* near-interfacial As-centered dangling bond (back-bond atoms: 2 Ga) in Al2O3-covered, As-terminated GaAs(001), 0.7 Å into the GaAs from interface 1, the upper As-terminated (001) face of GaAs against Al2O3, total charge 0, reaction: among the atoms of As• + NH3, a step that breaks As-As, Al-N and N-H and forms As-N, As-H and Al-N: HISS (remark: one path at one site in one model; a more direct path may be much lower; the dangling bond's spin starts on another atom; more than one step, with one saddle converged; not checked against measurements) energy of the transition state relative to the neutral dangling bond alone and NH3 in the gas 2.45 eV
* As dangling bond (back-bonded to two Ga and one In) near the Al2O3/In0.5Ga0.5As(110) interface, 1.0 Å into the In0.5Ga0.5As from interface 1, the upper (110) face of In0.5Ga0.5As against Al2O3, total charge 0, reaction: As• + NH3 → As-NH2 + H: RPBE (remark: one path at one site in one model; the released atom ends up bonded, not free; an end point may not be fully relaxed; more than one step, with one saddle converged; not checked against measurements) energy of the transition state relative to the neutral dangling bond alone and NH3 in the gas 2.89 eV
* Si dangling bond back-bonded to three Si atoms near the Al2O3/Si(001) interface, 0.5 Å into the Si from interface 2, the lower (001) face of Si against Al2O3, total charge 0, reaction: Si• + NH3 → Si-NH2 + H: r2SCAN+rVV10 (remark: one path at one site in one model; the bonds that change differ from those named; not checked against measurements) energy of the transition state relative to the neutral dangling bond alone and NH3 in the gas 0.28 eV
* near-interface Si dangling bond with three N back-bonds at Si3N4 on both polar faces of Al0.25Ga0.75N, 5.1 Å into the amorphous Si3N4 from interface 2, the N face, (000-1), of Al0.25Ga0.75N against Si3N4, total charge 0, reaction: Si• + NH3 → Si-NH2 + H: RPBE (remark: one path at one site in one model; the bonds that change differ from those named; not checked against measurements) energy of the transition state relative to the neutral dangling bond alone and NH3 in the gas 1.77 eV, energy of the final state relative to the neutral dangling bond alone and NH3 in the gas 1.77 eV